Computed values

Compound & Case & Method & Magnetic moment within the S's atomic spheres (at 8.63 fs) [μB] & Magnetic moment within the S's atomic spheres (at 18.4 fs) [μB] & Magnetic moment within the S's atomic spheres (at 28.12 fs) [μB] & Magnetic moment within the S's atomic spheres (at 42.51 fs) [μB] & Magnetic moment within the S's atomic spheres (at 60.71 fs) [μB] & Magnetic moment within the S's atomic spheres (at 79.16 fs) [μB] \\
\hline
(110) surface of copper, initially bare, with 11.2 sulfur atoms added per square nanometer & recoil ejection of S from the surface, outermost S atom with 4 S-Cu bonds to the surface, 6.542 eV recoil along the outward surface normal, 0.72 nm² cell, 0 K, single trajectory & r²SCAN molecular dynamics & 0.00 & 0.00 & 0.52 & 0.74 & 0.92 & 1.01 \\